The initial uptake of tricarbonyl(trimethylenemethane)ruthenium after the inhibitor aniline (100 Pa; a layer with a one-molecule gap in each cell wherever it stays) on bare Ru(0001) versus amorphous SiO2 with 4.1 F per nm² (precursor at 10 Pa) was studied in transition-state theory on rev-vdW-DF2//r²SCAN+rVV10 (no better than guessing on published processes) (remark: this method missed its lab check on sticking probabilities; first steps on ideal surfaces, not a film's selectivity; one patch of a glass that a learned potential made; the slab has a lower form; this approach missed its lab check on selectivity; uptake on Ru(0001) may be too high; uptake on fluorinated SiO2 may be too low), where its log10 of the uptake rate on Ru(0001) over that on fluorinated SiO2 (150 °C) equals 22.4, its log10 of the uptake rate on Ru(0001) over that on fluorinated SiO2 (250 °C) equals 18.8 and its log10 of the uptake rate on Ru(0001) over that on fluorinated SiO2 (350 °C) equals 16.3.